First-principles data

Q: What does r2SCAN meta-GGA give for a (001)-oriented surface of CsHg2Bi (Pnma)?
A: The surface energy is 0.17 J/m².

Q: What does r2SCAN+rVV10 give for a (100)-oriented surface of CdInSbTe (Pmn21)?
A: The surface energy is 0.46 J/m².

Task: estimate the r2SCAN meta-GGA result for a (10-14)-oriented surface of K2(N3)Br (R-3m).
Answer: surface energy 0.11 J/m²

Task: estimate the r2SCAN+rVV10 result for a (021)-oriented surface of Cu2GeTe2S (Cmc21).
Answer: surface energy 0.44 J/m²

Task: estimate the GGA-PBEsol result for a (110)-oriented surface of tetragonal platinum(II) oxide.
Answer: surface energy 1.07 J/m²

Q: What does r2SCAN meta-GGA give for a (10-10)-oriented surface of hafnium indium carbide MAX phase (P63/mmc)?
A: The surface energy is 1.92 J/m².

Q: What does r2SCAN meta-GGA give for a (331)-oriented surface of ZrCu2Zn (Fm-3m)?
A: The surface energy is 1.88 J/m².

Q: What does r2SCAN meta-GGA give for a (110)-oriented surface of BaAu4Sn12 (Im-3)?
A: The surface energy is 0.72 J/m².

Q: What does r2SCAN meta-GGA give for a (001)-oriented surface of chalcopyrite BeGeP2?
A: The surface energy is 1.25 J/m².

Task: estimate the r2SCAN meta-GGA result for a (221)-oriented surface of Pd4CdSi2 (P42/mnm).
Answer: surface energy 1.29 J/m²

Task: estimate the GGA-PBEsol result for a (20-21)-oriented surface of MgNi3Rh3P4 (P-6m2) (NSP calculation).
Answer: surface energy 1.38 J/m²

Q: What does r2SCAN meta-GGA give for the (112) surface of Sr2Zn5Si3 (P4mm)?
A: The surface energy is 0.94 J/m².

Q: What does r2SCAN meta-GGA give for a (021)-oriented surface of Ni3Sn (Pmmn) (NSP calculation)?
A: The surface energy is 1.64 J/m².

Task: estimate the r2SCAN meta-GGA result for a (110)-oriented surface of CuInSnS4 (P4122).
Answer: surface energy 0.45 J/m²

Q: What does r2SCAN+rVV10 give for a (121)-oriented surface of ZnIn2SnP4 (I-4)?
A: The surface energy is 1.03 J/m².

Q: What does r2SCAN meta-GGA give for a (0001)-oriented surface of NaScS2 (P63/mmc) (remark: may be polar)?
A: The surface energy is 1.42 J/m².

Task: estimate the r2SCAN meta-GGA result for a (201)-oriented surface of Ta4NiAl (P4/nbm) (NSP calculation).
Answer: surface energy 2.82 J/m²

Q: What does r2SCAN meta-GGA give for a (001)-oriented surface of Hf4ZrN4 (I4/m)?
A: The surface energy is 1.68 J/m².

Q: What does r2SCAN meta-GGA give for a (111)-oriented surface of Sc2Ni2In (P4/mbm) (NSP calculation)?
A: The surface energy is 1.48 J/m².

Task: estimate the r2SCAN+rVV10 result for a (331)-oriented surface of rock salt lead polonide.
Answer: surface energy 0.44 J/m²

Q: What does r2SCAN+rVV10 give for a (111)-oriented surface of PbTb2Te4 (P2/m)?
A: The surface energy is 0.42 J/m².

Q: What does r2SCAN meta-GGA give for a (0001)-oriented surface of Ru2IrO6 (P321)?
A: The surface energy is 1.63 J/m².

Q: What does r2SCAN+rVV10 give for a (101)-oriented surface of SnPOF7 (Pbca)?
A: The surface energy is 0.16 J/m².

Task: estimate the r2SCAN+rVV10 result for a (11-26)-oriented surface of AgSnTe2 (R-3m).
Answer: surface energy 0.53 J/m²

Q: What does r2SCAN+U+rVV10 give for a (10-1)-oriented surface of CaMn(C3H2O4)2·4H2O (C2/c)?
A: The surface energy is 0.20 J/m².

Task: estimate the r2SCAN meta-GGA result for a (010)-oriented surface of Nd2Nb3Si4 (Pnma).
Answer: surface energy 1.48 J/m²

Task: estimate the r2SCAN meta-GGA result for a (20-1)-oriented surface of Sc6O5 (C2/m).
Answer: surface energy 1.34 J/m²

Task: estimate the GGA-PBEsol result for the (201) surface of CaPt4Ga2 (P42/mnm).
Answer: surface energy 1.52 J/m²

Task: estimate the r2SCAN meta-GGA result for a (310)-oriented surface of Y5AuTe4 (I4/m).
Answer: surface energy 0.60 J/m²

Task: estimate the r2SCAN meta-GGA result for the (001) surface of AgCdGaTe3 (I-42d).
Answer: surface energy 0.34 J/m²

Q: What does r2SCAN meta-GGA give for a (310)-oriented surface of CaZn11 (I41/amd)?
A: The surface energy is 1.08 J/m².

Q: What does r2SCAN meta-GGA give for a (001)-oriented surface of Hf2ZrN4 (C2/m)?
A: The surface energy is 1.42 J/m².